orthorhombic iridium monosilicide (IrSi) (space group Pnma, orthorhombic), Fe diffusion via vacancies, on Ir's site, paired with a vacancy of Ir, axes b < a < c, rich limits set by the pure elements or spontaneous vacancies, ignoring other compounds | PBEsol on r2SCAN geometries (remark: the same calculation in r2SCAN missed its lab check; an upper bound; diffusion in real samples may be far faster) | diffusion activation energy at the equilibrium vacancy concentration under Ir-rich conditions 4.65 eV | diffusion activation energy at the equilibrium vacancy concentration under Si-rich conditions 3.19 eV
orthorhombic molybdenum mononitride (MoN) (space group Pnma, orthorhombic), Sn diffusion via vacancies, on Mo's site, paired with a vacancy of Mo, axes b < c < a, rich limits set by the pure elements or spontaneous vacancies, ignoring other compounds | RPBE on r2SCAN geometries (remark: the same calculation in r2SCAN missed its lab check; the perfect host can distort, which makes this less sure; a structure wasn't relaxed in its final electronic state; diffusion in real samples may be far faster) | diffusion activation energy at the equilibrium vacancy concentration under Mo-rich conditions 2.30 eV | diffusion activation energy at the equilibrium vacancy concentration under N-rich conditions 1.86 eV
Ti3SiC2 (space group P63/mmc), Fe migration by the vacancy mechanism, on Si's site, paired with a vacancy of Si | optB86b-vdW on r2SCAN geometries (remark: the same calculation in r2SCAN missed its lab check; a lower path may be missing; diffusion in real samples may be far faster) | E<sub>a</sub> for diffusion, equilibrium c<sub>v</sub>, vs. bulk Si 3.15 eV
tetragonal Ru<sub>2</sub>Al<sub>3</sub> (space group I4/mmm, tetragonal), Mn diffusion via vacancies, on Al's site, paired with a vacancy of Al, rich limits set by the pure elements or spontaneous vacancies, ignoring other compounds | optB86b-vdW on r2SCAN geometries (remark: the same calculation in r2SCAN missed its lab check; an upper bound; diffusion in real samples may be far faster) | diffusion activation energy at the equilibrium vacancy concentration under Ru-rich conditions 2.67 eV | diffusion activation energy at the equilibrium vacancy concentration under Al-rich conditions 3.79 eV
hexagonal Ti<sub>2</sub>AlN (space group P6<sub>3</sub>/mmc, hexagonal), In diffusion via vacancies, on Al's site, paired with a vacancy of Al | optB86b-vdW on r2SCAN geometries (remark: the same calculation in r2SCAN missed its lab check; diffusion in real samples may be far faster) | E<sub>a</sub> for diffusion, equilibrium c<sub>v</sub>, vs. bulk Al 3.70 eV
hexagonal molybdenum monocarbide (MoC) (space group P-6m2, hexagonal), Mn diffusion via vacancies, on Mo's site, paired with a vacancy of Mo, rich limits set by the pure elements or spontaneous vacancies, ignoring other compounds | optB86b-vdW on r2SCAN geometries (remark: the same calculation in r2SCAN missed its lab check; diffusion in real samples may be far faster) | diffusion activation energy at the equilibrium vacancy concentration under Mo-rich conditions 9.16 eV | diffusion activation energy at the equilibrium vacancy concentration under C-rich conditions 8.71 eV
cubic gold dialuminide (AuAl<sub>2</sub>) (space group Fm-3m, cubic), K diffusion via vacancies, on Al's site, paired with a vacancy of Al, rich limits set by the pure elements or spontaneous vacancies, ignoring other compounds | DFT-r2SCAN (remark: this method missed its lab check; may not be converged with the cell's size; diffusion in real samples may be far faster) | diffusion activation energy at the equilibrium vacancy concentration under Au-rich conditions 1.01 eV | diffusion activation energy at the equilibrium vacancy concentration under Al-rich conditions 1.74 eV
cubic columbium carbide (NbC) (space group Fm-3m, cubic), Mn diffusion via vacancies, on C's site, paired with a vacancy of C, rich limits set by the pure elements or spontaneous vacancies, ignoring other compounds | optB86b-vdW on r2SCAN geometries (remark: the same calculation in r2SCAN missed its lab check; diffusion in real samples may be far faster) | diffusion activation energy at the equilibrium vacancy concentration under Nb-rich conditions 1.91 eV | diffusion activation energy at the equilibrium vacancy concentration under C-rich conditions 2.03 eV
hexagonal hafnium metal (Hf) (space group P6<sub>3</sub>/mmc, hexagonal), In diffusion via vacancies, on Hf's site, paired with a vacancy of Hf | optB86b-vdW on r2SCAN geometries (remark: the same calculation in r2SCAN missed its lab check on differences between solutes) | intrinsic diffusion activation energy (equilibrium vacancies) 3.15 eV | E<sub>a</sub> for diffusion at constant c<sub>v</sub> 0.83 eV
cubic nickel monoaluminide (NiAl) (space group Pm-3m, cubic), Cd diffusion via vacancies, on Ni's site, paired with a vacancy of Ni, rich limits set by the pure elements or spontaneous vacancies, ignoring other compounds | DFT-r2SCAN (remark: this method missed its lab check; an upper bound; diffusion in real samples may be far faster) | diffusion activation energy at the equilibrium vacancy concentration under Ni-rich conditions 3.73 eV | diffusion activation energy at the equilibrium vacancy concentration under Al-rich conditions 2.67 eV
Ni3Si (space group Pm-3m), Pt migration by the vacancy mechanism, on Ni's site, paired with a vacancy of Ni, rich limits set by the pure elements or spontaneous vacancies, ignoring other compounds | optB86b-vdW on r2SCAN geometries (remark: the same calculation in r2SCAN missed its lab check; an upper bound; diffusion in real samples may be far faster) | diffusion activation energy at the equilibrium vacancy concentration under Ni-rich conditions 2.50 eV | diffusion activation energy at the equilibrium vacancy concentration under Si-rich conditions 1.90 eV
cubic columbium (Nb) (space group Im-3m, cubic), Be diffusion via vacancies, on Nb's site, paired with a vacancy of Nb | RPBE on r2SCAN geometries (remark: the same calculation in r2SCAN missed its lab check on differences between solutes) | intrinsic diffusion activation energy (equilibrium vacancies) 3.12 eV | E<sub>a</sub> for diffusion at constant c<sub>v</sub> 0.50 eV
tetragonal niobium trialuminide (NbAl<sub>3</sub>) (space group I4/mmm, tetragonal), Pt diffusion via vacancies, on Al's site, paired with a vacancy of Al, rich limits set by the pure elements or spontaneous vacancies, ignoring other compounds | PBEsol on r2SCAN geometries (remark: the same calculation in r2SCAN missed its lab check; diffusion in real samples may be far faster) | diffusion activation energy at the equilibrium vacancy concentration under Nb-rich conditions 4.11 eV | diffusion activation energy at the equilibrium vacancy concentration under Al-rich conditions 4.68 eV
hexagonal molybdenum monophosphide (MoP) (space group P-6m2, hexagonal), Ge diffusion via vacancies, on P's site, paired with a vacancy of P, rich limits set by the pure elements or spontaneous vacancies, ignoring other compounds | DFT-r2SCAN (remark: this method missed its lab check; diffusion in real samples may be far faster) | diffusion activation energy at the equilibrium vacancy concentration under Mo-rich conditions 3.71 eV | diffusion activation energy at the equilibrium vacancy concentration under P-rich conditions 5.13 eV
cubic metallic silver (Ag) (space group Fm-3m, cubic), Ag vacancy migration, self-diffusion | RPBE on r2SCAN geometries | intrinsic diffusion activation energy (equilibrium vacancies) 1.17 eV
cubic nickel disilicide (NiSi<sub>2</sub>) (space group Fm-3m, cubic), Sc diffusion via vacancies, starting from Sc on Ni's site and a vacancy of Ni, whose lowest pair has Sc moved to Si's site, rich limits set by the pure elements or spontaneous vacancies, ignoring other compounds | PBEsol on r2SCAN geometries (remark: the same calculation in r2SCAN missed its lab check; an upper bound; diffusion in real samples may be far faster) | diffusion activation energy at the equilibrium vacancy concentration under Ni-rich conditions 3.76 eV | diffusion activation energy at the equilibrium vacancy concentration under Si-rich conditions 2.41 eV
cubic zirconium(III) nitride (ZrN) (space group Fm-3m, cubic), Sb diffusion via vacancies, on Zr's site, paired with a vacancy of Zr, rich limits set by the pure elements or spontaneous vacancies, ignoring other compounds | DFT-r2SCAN (remark: this method missed its lab check; diffusion in real samples may be far faster) | diffusion activation energy at the equilibrium vacancy concentration under Zr-rich conditions 5.65 eV | diffusion activation energy at the equilibrium vacancy concentration under N-rich conditions 3.43 eV
tetragonal Ti<sub>2</sub>CN (space group I4<sub>1</sub>/amd, tetragonal), Cd–vacancy pair moving on the Ti sublattice, an ordered alloy | PBEsol on r2SCAN geometries (remark: the same calculation in r2SCAN missed its lab check; diffusion in real samples may be far faster) | E<sub>a</sub> for diffusion, equilibrium c<sub>v</sub>, vs. bulk Ti 10.30 eV
hexagonal Ti<sub>2</sub>AlC (space group P6<sub>3</sub>/mmc, hexagonal), Sb diffusion via vacancies, on Al's site, paired with a vacancy of Al | PBEsol on r2SCAN geometries (remark: the same calculation in r2SCAN missed its lab check; diffusion in real samples may be far faster) | E<sub>a</sub> for diffusion, equilibrium c<sub>v</sub>, vs. bulk Al 3.71 eV
cubic ruthenium monoaluminide (RuAl) (space group Pm-3m, cubic), Ir diffusion via vacancies, on Al's site, paired with a vacancy of Al, rich limits set by the pure elements or spontaneous vacancies, ignoring other compounds | DFT-r2SCAN (remark: this method missed its lab check; an upper bound; the vacancy wasn't relaxed in its final electronic state; diffusion in real samples may be far faster) | diffusion activation energy at the equilibrium vacancy concentration under Ru-rich conditions 5.56 eV | diffusion activation energy at the equilibrium vacancy concentration under Al-rich conditions 6.98 eV
trigonal tantalum heminitride (Ta<sub>2</sub>N) (space group P-31m, trigonal), Ge diffusion via vacancies, on Ta's site, paired with a vacancy of Ta, rich limits set by the pure elements or spontaneous vacancies, ignoring other compounds | RPBE on r2SCAN geometries (remark: the same calculation in r2SCAN missed its lab check; diffusion in real samples may be far faster) | diffusion activation energy at the equilibrium vacancy concentration under Ta-rich conditions 4.85 eV | diffusion activation energy at the equilibrium vacancy concentration under N-rich conditions 3.68 eV
tetragonal TiTaN<sub>2</sub> (space group I4<sub>1</sub>/amd, tetragonal), Mn–vacancy pair moving on the N sublattice, an ordered alloy | RPBE on r2SCAN geometries (remark: the same calculation in r2SCAN missed its lab check; a lower path may be missing; diffusion in real samples may be far faster) | activation energy of diffusion with equilibrium vacancies, referenced to N<sub>2</sub> 2.98 eV
hexagonal tantalum(III) nitride (TaN) (space group P-6m2, hexagonal), Ir diffusion via vacancies, on Ta's site, paired with a vacancy of Ta, rich limits set by the pure elements or spontaneous vacancies, ignoring other compounds | optB86b-vdW on r2SCAN geometries (remark: the same calculation in r2SCAN missed its lab check; may not be converged with the cell's size; diffusion in real samples may be far faster) | diffusion activation energy at the equilibrium vacancy concentration under Ta-rich conditions 5.99 eV | diffusion activation energy at the equilibrium vacancy concentration under N-rich conditions 3.32 eV
cubic titanium(IV) carbide (TiC) (space group Fm-3m, cubic), Bi diffusion via vacancies, on Ti's site, paired with a vacancy of Ti, rich limits set by the pure elements or spontaneous vacancies, ignoring other compounds | RPBE on r2SCAN geometries (remark: the same calculation in r2SCAN missed its lab check; a lower path may be missing; diffusion in real samples may be far faster) | diffusion activation energy at the equilibrium vacancy concentration under Ti-rich conditions 6.44 eV | diffusion activation energy at the equilibrium vacancy concentration under C-rich conditions 5.94 eV